First-principles data

| Crystal | Symmetry | System | Theory | Remark | ⁹¹Zr quadrupole coupling constant C_Q [MHz] | N↑ − N↓ in the atom's Voronoi cell [electrons] |
|---|---|---|---|---|---|---|
| monoclinic ZrO2 | P21/c | Mg on Zr's site next to Si on Zr's site, charge -1, spin 1/2, about C1 symmetry, nucleus: Zr with 7 O at 2.09 to 2.19 Å, 2.09 Å from the atom with the most spin | PBEsol on HSE06 geometries | this charge is never the stable one | -31.7 | -0.018 |